According to PBE, Sn3SiO8 (P3m1) has a density ρ of 2.747 g/cm3, a ⟨dNN⟩ of 1.795 Å, a cell parameter a of 5.989 Å, a c-axis lattice parameter of 9.971 Å and a ⟨d⟩ from the Sn site to its 4 NNs of 1.917 Å.
According to PBE, Co2RhAl3 (#123) has a density ρ of 6.804 g/cm3, a ⟨dNN⟩ of 2.500 Å, a cell parameter a of 2.914 Å, a c-axis lattice parameter of 8.669 Å and a ⟨d⟩ from the Co site to its 8 NNs of 2.487 Å.
According to PBE, PbZn5Se6 (#156) has a density ρ of 5.404 g/cm3, a ⟨dNN⟩ of 2.522 Å, a cell parameter a of 4.090 Å, a c-axis lattice parameter of 21.38 Å and a ⟨d⟩ from the Zn site to its 4 NNs of 2.498 Å.
At the PBEsol level, NaClF2 (#166) shows a density ρ of 2.537 g/cm3, a ⟨dNN⟩ of 1.964 Å, a cell parameter a of 5.136 Å, a c-axis lattice parameter of 8.288 Å and a ⟨d⟩ from the Cl site to its 2 NNs of 1.856 Å.
According to PBEsol, CsCl-type InRh (Pm-3m) has a density ρ of 11.13 g/cm3, a ⟨dNN⟩ of 2.763 Å, a cell parameter a of 3.190 Å and a ⟨d⟩ from the In site to its 8 NNs of 2.763 Å. Measurements on it find a = 3.2 Å (CsCl type (B2)).
According to r2SCAN, K2SnAs2 (Ibam) has a density ρ of 3.390 g/cm3, a ⟨dNN⟩ of 2.933 Å, a cell parameter a of 7.254 Å, a unit cell dimension b of 13.52 Å, a c-axis lattice parameter of 6.926 Å and a ⟨d⟩ from the K site to its 10 NNs of 3.711 Å.
According to PBE, Nb has a density ρ of 8.515 g/cm3, a ⟨dNN⟩ of 2.866 Å, a cell parameter a of 3.309 Å and a ⟨d⟩ from the Nb site to its 8 NNs of 2.866 Å. In experiments on it, the density is 8.57 g/cm³ (at STP) and a = 3.302 Å.
At the rev-vdW-DF2 level, Bi2MnGeTe5 (P3m1) shows a density ρ of 7.155 g/cm3, a ⟨dNN⟩ of 2.988 Å, a cell parameter a of 4.297 Å, a c-axis lattice parameter of 17.17 Å and a ⟨d⟩ from the Bi site to its 6 NNs of 3.171 Å.
At the PBEsol level, Na2TaNbO6 (#25) shows a density ρ of 5.630 g/cm3, a ⟨dNN⟩ of 2.054 Å, a cell parameter a of 3.923 Å, a unit cell dimension b of 7.847 Å, a c-axis lattice parameter of 3.984 Å and a shortest distance between niobium and a neighbouring atom of 1.855 Å.
At the PBEsol level, Y2Al5GaN8 (P4/mmm) shows a density ρ of 4.956 g/cm3, a ⟨dNN⟩ of 2.029 Å, a cell parameter a of 4.472 Å, a c-axis lattice parameter of 8.284 Å and a ⟨d⟩ from the Al site to its 6 NNs of 2.172 Å.
According to r2SCAN+D3(BJ), InSbS3 (#12) has a density ρ of 4.779 g/cm3, a ⟨dNN⟩ of 2.622 Å, a cell parameter a of 18.30 Å, a unit cell dimension b of 3.833 Å, a c-axis lattice parameter of 6.641 Å and an angle β between the conventional lattice vectors a and c of 96.89 deg.
At the PBE level, Ge3S2Te (#164) shows a density ρ of 5.081 g/cm3, a ⟨dNN⟩ of 2.783 Å, a cell parameter a of 3.987 Å, a c-axis lattice parameter of 9.724 Å and a ⟨d⟩ from the Ge site to its 6 NNs of 2.818 Å.
According to r2SCAN, ringwoodite (Mg2SiO4) has a density ρ of 3.580 g/cm3, a ⟨dNN⟩ of 1.778 Å, a cell parameter a of 8.052 Å and a shortest distance between magnesium and a neighbouring atom of 2.059 Å. When Mg2SiO4 (Fd-3m) is measured, the density is 3.559 g/cm³ (ringwoodite (γ), single crystal) and a = 8.065 Å (γ, spinel type (ringwoodite), single crystal).
According to rev-vdW-DF2, As2SiTeO8 (#6) has a density ρ of 4.061 g/cm3, a ⟨dNN⟩ of 1.745 Å, a cell parameter a of 4.737 Å, a unit cell dimension b of 6.853 Å, a c-axis lattice parameter of 5.461 Å and an angle β between the conventional lattice vectors a and c of 90.34 deg.
According to PBE, NiO (#119) (remark: not the ground state) has a density ρ of 5.624 g/cm3, a ⟨dNN⟩ of 1.940 Å, a cell parameter a of 3.332 Å, a c-axis lattice parameter of 3.973 Å and a ⟨d⟩ from the Ni site to its 4 NNs of 1.940 Å. Experiment gives NiO (bunsenite, Fm-3m) a density of 6.7 g/cm³.
According to PBEsol, ZnMn2O4 (#141) has a density ρ of 5.326 g/cm3, a ⟨dNN⟩ of 1.922 Å, a cell parameter a of 5.687 Å, a c-axis lattice parameter of 9.225 Å and a ⟨d⟩ from the Mn site to its 6 NNs of 2.033 Å. Experimentally, it has a density of 5.23 g/cm³ (hetaerolite, calculated from X-ray cell) and a = 8.087 Å (spinel, face-centred spinel cell).